DFT results

r2SCAN run on tetragonal Cr8B in I4/mmm finished: density = 6.24 g/cm³, energy above competing phases = 306 meV/atom, cohesive energy = 3.58 eV/atom, states at Fermi level = 0.36 per eV per atom
r2SCAN+U run on BaLaYMnO6 in Cmcm finished: density = 5.84 g/cm³
r2SCAN+rVV10 run on tetragonal CuPdTe3 in P4/nmm finished: density = 7.70 g/cm³, energy above competing phases = 126 meV/atom, cohesive energy = 3.33 eV/atom, states at Fermi level = 0.48 per eV per atom
r2SCAN run on monoclinic CaAs2Se4 in P21/c finished: density = 4.03 g/cm³, energy above competing phases = 78 meV/atom, cohesive energy = 3.25 eV/atom
r2SCAN run on Os2FeGe in Fm-3m finished: density = 15.65 g/cm³, cohesive energy = 6.06 eV/atom, states at Fermi level = 0.569 per eV per atom
r2SCAN run on orthorhombic Ag2GaAlO4 in Pnnm finished: density = 6.80 g/cm³, energy above competing phases = 7 meV/atom, cohesive energy = 4.74 eV/atom
r2SCAN+rVV10 run on rhombohedral HfSiF8 in R-3m finished: density = 5.63 g/cm³, energy above competing phases = 176 meV/atom, cohesive energy = 5.44 eV/atom
r2SCAN run on cubic Fe4Co8Al3P in Pm-3m finished: density = 7.45 g/cm³, energy above competing phases = 3 meV/atom, cohesive energy = 4.80 eV/atom, states at Fermi level = 0.17 per eV per atom